[r2SCAN] thorium tungsten oxide (Th2W2O7) (Fd-3m): maximum atomic magnetic moment μ_max = 1.42 μB, saturation magnetization = 0.00 T, lowest energy among non-FM spin configurations, referenced to FM = -101 meV per magnetic atom
[r2SCAN] Ba-Sc-Sn compound BaSc2Sn3 (P-1) (remark: the magnetic order is undecided): maximum atomic magnetic moment μ_max = 0.11 μB, saturation magnetization = 0.01 T, modulus of the electron spin polarization P(EF) = 55 %, lowest energy among non-FM spin configurations, referenced to FM = 4 meV per magnetic atom